First-principles data

Q: What does r²SCAN+rVV10 give for C4H8Cl2CoO2 (space group No. 15) (for T = 300 K)?
A: The frequency below which heat is carried (90%) is 175 cm-1.

Q: What does r2SCAN give for rhodium sulfate (space group No. 148) (for T = 600 K)?
A: The frequency below which heat is carried (90%) is 201 cm-1.

Q: What does r²SCAN+U give for CaNi3(CO3)4 (space group No. 155) (for T = 600 K)?
A: The frequency below which heat is carried (50%) is 108 cm-1.

Task: estimate the r²SCAN+U result for Ca3Ge3Mo2O12 (space group No. 230) (for T = 300 K).
Answer: frequency below which heat is carried (50%) 58 cm-1 and frequency below which heat is carried (90%) 155 cm-1

Task: estimate the r2SCAN result for skutterudite iridium triarsenide (for T = 300 K).
Answer: frequency below which heat is carried (50%) 55 cm-1 and frequency below which heat is carried (90%) 121 cm-1

Q: What does r2SCAN give for skutterudite ThOs4As12 (for T = 300 K)?
A: The frequency below which heat is carried (50%) is 73 cm-1 and the frequency below which heat is carried (90%) is 166 cm-1.

Task: estimate the r2SCAN result for NaYRuH6 (space group No. 216) (for T = 300 K).
Answer: frequency below which heat is carried (50%) 98 cm-1 and frequency below which heat is carried (90%) 159 cm-1

Task: estimate the r²SCAN+U result for CrNb3(PO4)6 (space group No. 146) (for T = 300 K).
Answer: frequency below which heat is carried (50%) 80 cm-1 and frequency below which heat is carried (90%) 255 cm-1

Q: What does r²SCAN+rVV10 give for AuSeO4 (space group P-1) (at 300 K)?
A: The frequency below which heat is carried (90%) is 160 cm-1.

Task: estimate the r2SCAN result for LiAlB14 (space group Imma) (at 600 K).
Answer: frequency below which heat is carried (50%) 394 cm-1

Task: estimate the r2SCAN result for KReO4 (space group I41/a) (at 300 K).
Answer: frequency below which heat is carried (90%) 344 cm-1

Q: What does r2SCAN give for BaAu2(SO4)4 (space group No. 12) (for T = 600 K)?
A: The frequency below which heat is carried (50%) is 48 cm-1 and the frequency below which heat is carried (90%) is 678 cm-1.

Task: estimate the r2SCAN result for Gd2Zn(SO4)2(TeO3)2 (space group No. 2) (for T = 300 K).
Answer: frequency below which heat is carried (90%) 158 cm-1

Q: What does r2SCAN give for La(CO3)(OH) (space group P212121) (at 300 K)?
A: The frequency below which heat is carried (90%) is 181 cm-1.

Task: estimate the r2SCAN result for PbB5O7F3 (space group No. 36) (for T = 300 K).
Answer: frequency below which heat is carried (50%) 98 cm-1

Q: What does r²SCAN+U give for trigonal iron phosphate (for T = 300 K)?
A: The frequency below which heat is carried (90%) is 135 cm-1.

Task: estimate the r²SCAN+rVV10 result for BiMnIn2S6 (space group No. 11) (for T = 300 K).
Answer: frequency below which heat is carried (50%) 32 cm-1 and frequency below which heat is carried (90%) 116 cm-1

Task: estimate the r2SCAN result for LaCu7O12 (space group No. 204) (for T = 600 K).
Answer: frequency below which heat is carried (50%) 72 cm-1 and frequency below which heat is carried (90%) 209 cm-1

Task: estimate the r2SCAN result for Mg4P6N12Te (space group No. 217) (for T = 600 K).
Answer: frequency below which heat is carried (50%) 64 cm-1 and frequency below which heat is carried (90%) 254 cm-1

Q: What does r2SCAN give for Gd3Sb5O12 (space group I-43m) (at 300 K)?
A: The frequency below which heat is carried (50%) is 35 cm-1 and the frequency below which heat is carried (90%) is 123 cm-1.

Task: estimate the r2SCAN result for strontianite (strontium carbonate) (space group No. 62) (for T = 600 K).
Answer: frequency below which heat is carried (90%) 273 cm-1

Q: What does r²SCAN+U give for titanium(IV) sulfite (space group No. 14) (for T = 300 K)?
A: The frequency below which heat is carried (50%) is 84 cm-1 and the frequency below which heat is carried (90%) is 347 cm-1.

Task: estimate the r²SCAN+U result for tavorite-type lithium iron fluorosulfate (for T = 300 K).
Answer: frequency below which heat is carried (90%) 169 cm-1

Task: estimate the r²SCAN+rVV10 result for MgMoTeO6 (space group P21212) (at 300 K).
Answer: frequency below which heat is carried (50%) 55 cm-1 and frequency below which heat is carried (90%) 192 cm-1

Task: estimate the r²SCAN+U result for iron(III) phosphite (space group No. 176) (for T = 300 K).
Answer: frequency below which heat is carried (90%) 128 cm-1

Task: estimate the r²SCAN+U result for GeVO4 (space group No. 82) (for T = 300 K).
Answer: frequency below which heat is carried (50%) 61 cm-1 and frequency below which heat is carried (90%) 183 cm-1

Q: What does r2SCAN give for bütschliite K2Ca(CO3)2 (for T = 300 K)?
A: The frequency below which heat is carried (90%) is 204 cm-1.

Task: estimate the r2SCAN result for CaCu3Sn4O12 (space group No. 204) (for T = 300 K).
Answer: frequency below which heat is carried (50%) 61 cm-1 and frequency below which heat is carried (90%) 212 cm-1

Q: What does r2SCAN give for GaPO3S (space group P1) (at 600 K)?
A: The frequency below which heat is carried (90%) is 127 cm-1.

Task: estimate the r2SCAN result for Ba(SCN)Cl (space group No. 11) (for T = 300 K).
Answer: frequency below which heat is carried (90%) 106 cm-1

Task: estimate the r²SCAN+U result for Sr2CoTaO6 (space group No. 225) (for T = 600 K).
Answer: frequency below which heat is carried (50%) 133 cm-1 and frequency below which heat is carried (90%) 387 cm-1

Task: estimate the r2SCAN result for lutetium carbodiimide (space group No. 167) (for T = 300 K).
Answer: frequency below which heat is carried (50%) 45 cm-1 and frequency below which heat is carried (90%) 139 cm-1